Simulation summary

substitutional As on Si site 8 (3 Ti, 1 Ge and 1 Si neighbors) in the amorphous Ti0.50(Si,Ge)0.50 contact layer on Si0.5Ge0.5 (sample 7) / r2SCAN (VASP, relaxed) / segregation energy from the bulk: -1.33 eV / shift of the electron barrier: -0.0921 eV / volume added by the dopant: 1.54 Å³
sample 1 of the contact of amorphous Ni0.50Si0.50 on silicon with Si replaced by B at plane 3, site 1 (4 Si neighbours) / PET-MAD (a learned potential, unrelaxed) / segregation energy from the bulk: -0.0828 eV
sample 1 of the contact of amorphous Pt0.50Si0.50 on silicon with Si replaced by Sb at plane 2, site 4 (4 Si neighbours) / PET-MAD (a learned potential, unrelaxed) / segregation energy from the bulk: -0.312 eV
oxygen on a monolayer of Fe on Ni(111) / the mean of r2SCAN and BEEF-vdW (remark: may be unconverged) / change in work function at 1/4 ML: 0.54 eV
Te migration along O–Si⁴⁺–CH2 (CH2 in place of O) in amorphous SiO2 (model E, around 31, Si–O–Si bond angles of 120° and 120°) / PET-MAD (a learned potential) / formation energy relative to the atom in crystalline Si: 1.61 eV / migration barrier: 1.21 eV
O2 on W(110), with oxygen at 3/8 ML, beside the pair / the mean of r2SCAN and BEEF-vdW / O2 dissociation barrier: 0.00 eV / O2 dissociative adsorption energy: -7.29 eV / work function before O2 arrives: 5.12 eV
a (10-11) grain boundary in Ru with O for its tight atom / PET-MAD (a learned potential) / segregation energy per defect: -1.16 eV / boundary energy: -1.01 J/m² / excess volume: 0.687 Å
boron diffusing via Si⁰–Si³⁺–O at the -3.0%-strained SiO2/Si(110) interface with net charge +1 (model A, entry 1: Si–Si bond length 2.33 Å, Si–O–Si bond angle 125°) / r2SCAN (CP2K, on a learned potential's structure) / energy change in the hop: -1.35 eV / migration barrier: 1.15 eV
the insertion of In(CH3) into ClH2Si-SnH3 / CCSD(T) at the basis limit / insertion barrier: 69.35 kJ/mol / reaction energy: -65.89 kJ/mol / singlet-triplet gap of the attacker: 196.70 kJ/mol
Ru (10-11) GB with V_Ru (loose site) / r2SCAN (our DFT code, on a learned potential's structure, mesh ang: 32) / segregation energy per defect: -0.00167 eV / boundary energy: 4.08 J/m²
O hopping along NH(for O)-Si⁴⁺-CH2(for O) in amorphous SiO2, model A (around 116: Si-O-Si 154° and 141°) / HSE06 / energy change in the hop: -1.86 eV / migration barrier: 2.96 eV
S replacing Ge in layer 1 at an amorphous Ti0.62(Si,Ge)0.38 contact to Si0.5Ge0.5 (sample 4, site 3, nearest neighbours: 4 Ti, 1 Ge, 1 Si) / r2SCAN (VASP, relaxed) / segregation energy from the bulk: -2.82 eV / shift of the electron barrier: -0.0225 eV / volume added by the dopant: 5.12 Å³
S for Si in plane 1 (site 7, with 5 Ti and 2 Si as neighbours) at a contact of amorphous Ti0.50Si0.50 on Si, wide sample 3 / r²SCAN / volume added by the dopant: 1.74 Å³ / energy left once the dopant is taken out: 0.00023 eV / volume change left once the dopant is taken out, in size: 0.0010 Å³
P diffusion along the Si⁰–Si³⁺–CH2 pathway (CH2 in place of O) at the Si(110)/SiO2 interface (model A, entry 19, Si–Si bond length 2.37 Å, Si–O–Si bond angle 139°) under +4.4% strain / HSE06 (VASP, on a learned potential's structure) / energy change in the hop: 1.22 eV / migration barrier: 2.14 eV
tin atom replacing silicon at film site 9, with 5 titanium and 2 silicon neighbours, in wide sample 10 of an amorphous Ti0.50Si0.50 contact to silicon / PET-MAD (a learned potential, unrelaxed) / segregation energy from the bulk: -0.000551 eV
Mo Σ5(310) STGB / PET-MAD (a learned potential, grain ang: 20, relaxed ang: 12) / boundary energy: 1.63 J/m² / excess volume: 0.208 Å
H3Si-SiH3 bond activation by insertion of Al(SiH3) / CCSD(T) (PySCF, jul-cc-pV(D+d)Z) / insertion barrier: 62.58 kJ/mol / reaction energy: -109.44 kJ/mol / singlet-triplet gap of the attacker: 137.40 kJ/mol
Σ3(111) GB in Cu with a vacancy at its large-volume site, in a 2× supercell / r2SCAN (CP2K, on a learned potential's structure) / specific resistance: 0.2309 fΩ m²
O hop in model A, entry 52 (Si(111)/SiO2 interface, path Si(0)-Si(+2)-SiH2 with SiH2 replacing O, r(Si-Si) = 2.43 Å, θ(Si-O-Si) = 142°) / PET-MAD (a learned potential) / energy change in the hop: 0.257 eV / migration barrier: 0.476 eV
sample 1 of the contact of amorphous Ti0.50Si0.50 on silicon with Si replaced by Sb at plane 3, site 3 (4 Si neighbours) / HSE06 + SOC / segregation energy from the bulk: -0.59 eV / shift of the electron barrier: -0.277 eV
variant 2 of the Ru (10-13) GB with S replacing the host atom at the large-volume site / r2SCAN (our DFT code, relaxing) / segregation energy per defect: -1.36 eV / excess volume: 0.838 Å / specific resistance: 0.6201 fΩ m²
B for Si in the film (site 2, with 4 Ti and 2 Si as neighbours) at a contact of amorphous Ti0.50Si0.50 on Si, sample 14 / r2SCAN (VASP, relaxed) / segregation energy from the bulk: -0.969 eV / shift of the electron barrier: 0.0192 eV / volume added by the dopant: -5.29 Å³
sample 1 of the contact of amorphous Ti0.50Si0.50 on silicon with Si replaced by In at plane 3, site 2 (4 Si neighbours) / HSE06 + SOC (our DFT code) / segregation energy from the bulk: -0.604 eV / shift of the electron barrier: 0.417 eV
chemisorbed oxygen on Mo/Al(111) capped with one monolayer of Al (+2% strain) / PET-MAD (a learned potential) / O adsorption energy at 1/4 ML: -5.53 eV / O adsorption energy from 1/4 to 1/2 ML: -5.44 eV / O adsorption energy from 1/2 to 1 ML: -6.42 eV / upright O vibration at 1/4 ML: 349 cm⁻¹